Computed values

bare β-Ga2O3(010), N atom (bonded to 2 H and C, and to Ga of the surface; donating an H bond to O) of intact adsorbed aniline, coverage 0.73 per nm² by PBEsol ΔSCF on r2SCAN+rVV10 geometries (remark: its lab check passed, but had no case like this; the surface is metastable, as it has a lower form) -> N 1s binding energy (referenced to the vacuum level of the adsorbate-free surface, calibrated to one measured line) 406.14 eV
fluorinated m-HfO2(-111) at a coverage of 18.3 F atoms nm⁻², N atom (bonded to 2 C and Ta, and to Hf of the surface; N-C 1.48 to 1.49 Å, N-Ta 2.26 Å, N-surface Hf 2.28 Å) of intact adsorbed Ta(NMe2)5, coverage 0.76 per nm² by HSE06 ΔSCF on r2SCAN+rVV10 geometries (remark: its lab check passed, but had no case like this; the surface is metastable, as it has a lower form; a bond of the surface opens) -> N 1s binding energy (referenced to the vacuum level of the adsorbate-free surface, calibrated to one measured line) 405.68 eV
clean (100)-oriented MgO surface, N atom (bonded to C and W, and to Mg of the surface) of intact adsorbed W(NtBu)2(NMe2)2, coverage 0.57 per nm² by r2SCAN ΔSCF on r2SCAN+rVV10 geometries (remark: its lab check passed, but had no case like this) -> N 1s binding energy (referenced to the vacuum level of the adsorbate-free surface, calibrated to one measured line) 401.95 eV
clean h-La2O3(0001) surface, N atom (bonded to 2 C, and to La of the surface) of intact adsorbed pyridine, coverage 0.83 per nm² by r2SCAN ΔSCF on r2SCAN+rVV10 geometries (remark: its lab check passed, but had no case like this; a little less sure, as it converged slowly) -> N 1s binding energy (referenced to the vacuum level of the adsorbate-free surface, calibrated to one measured line) 404.23 eV
siloxane-bridged bare (0001) termination of α-quartz SiO2, N atom (in C3H8N; bonded to 2 C, and to 2 Si of the surface) of the adsorbed product of the step Hf(NEtMe)4 → Hf(NEtMe)3* + NEtMe*, coverage 0.70 per nm² by PBEsol ΔSCF on r2SCAN+rVV10 geometries (remark: its lab check passed, but had no case like this; the product may have lower forms) -> N 1s binding energy (referenced to the vacuum level of the adsorbate-free surface, calibrated to one measured line) 406.32 eV
bare Pt(111), N atom (bonded to 2 C and Hf, and to Pt of the surface; one of 2 alike) of intact adsorbed Hf(NMe2)4, coverage 0.94 per nm² by RPBE ΔSCF on r2SCAN+rVV10 geometries (remark: its lab check passed, but had no case like this) -> N 1s binding energy (referenced to the Fermi level, calibrated to one measured line) 398.00 eV
TiN(111), with a full layer of NH in the places of the next N, surface N atom (bonded to 3 Ti, and to Ti of the adsorbate; 0.1 Å above the adsorbate-free surface's top heavy atom) beside the adsorbed product of the step N-H* + TiF4 → N-TiF3* + HF, coverage 1.08 per nm² by r2SCAN ΔSCF on r2SCAN+rVV10 geometries (remark: its lab check passed, but had no case like this; an idealized termination; the product may have lower forms) -> N 1s binding energy (referenced to the Fermi level, calibrated to one measured line) 396.51 eV, binding energy offset of the nitrogen 1s photoemission peak from the substrate's own peak -0.71 eV, initial-state part of BE(N 1s) − BE(substrate N 1s) -0.97 eV, N 1s final-state shift vs. the substrate line 0.26 eV
bare Cu(111), N atom (bonded to 2 C and Hf, and to Cu of the surface; one of 2 alike) of intact adsorbed Hf(NEtMe)4, coverage 0.67 per nm² by RPBE ΔSCF on r2SCAN+rVV10 geometries (remark: its lab check passed, but had no case like this) -> N 1s binding energy (referenced to the Fermi level, calibrated to one measured line) 398.16 eV
hydroxylated monoclinic ZrO2 (-111) facet with 4.5 μ-OH groups per nm², N atom (in C12H29N3Ta; bonded to 2 C and Ta; N-C 1.47 to 1.48 Å, N-Ta 2.03 Å) of the adsorbed product of the step O-H* + Ta(NtBu)(NEt2)3 → O-Ta(NtBu)(NEt2)2* + HNEt2, coverage 0.75 per nm² by HSE06 ΔSCF on r2SCAN+rVV10 geometries (remark: its lab check passed, but had no case like this; the product may have lower forms) -> N 1s binding energy (referenced to the vacuum level of the adsorbate-free surface, calibrated to one measured line) 402.68 eV
bare Pnma-NiSi(010) (shortest cell edge along b), N atom (bonded to 2 C and Zr; one of 2 alike) of intact adsorbed Zr(NEtMe)4, coverage 0.44 per nm² by PBEsol ΔSCF on r2SCAN+rVV10 geometries (remark: its lab check passed, but had no case like this; the thin slab distorts; the surface is metastable, as it has a lower form; partly dissociated, with a bond stretched by over 18%) -> N 1s binding energy (referenced to the Fermi level, calibrated to one measured line) 398.14 eV
AlN(0001) with 0.75 F per top-layer Al atom, N atom (bonded to H and 2 C, and to Al of the surface; donating 2 H bonds to F) of intact adsorbed HNMe2, coverage 1.00 per nm² by HSE06 ΔSCF on r2SCAN+rVV10 geometries (remark: its lab check passed, but had no case like this; the slab has an unscreened polarization field; the slab's own field lowers the top's lines by roughly 0.55 eV against the substrate's; a bond of the surface opens) -> N 1s binding energy (referenced to the vacuum level of the adsorbate-free surface, calibrated to one measured line) 406.26 eV, binding energy offset of the nitrogen 1s photoemission peak from the substrate's own peak 2.78 eV
TiN(001)/amorphous Ta2O5/TiN(001) with an excess of 5.2 O atoms nm⁻², added N atom (bonded to 1 Ti at 1.77 Å and 1 Ta at 1.88 Å with an angle of 169°; 2.0 Å into the amorphous Ta2O5 from the electrode's outer plane) at N on O's site (2.0 Å into the amorphous Ta2O5 from the electrode's outer plane) in a stack by LAK ΔSCF on r2SCAN geometries (remark: atoms' shifts narrowly missed their lab check; one small model of the interface) -> N 1s BE (vs. EF, calibrated to one measured line) 395.22 eV, shift in the nitrogen 1s binding energy from its average in the interior of the electrode in the structure without the defect -1.98 eV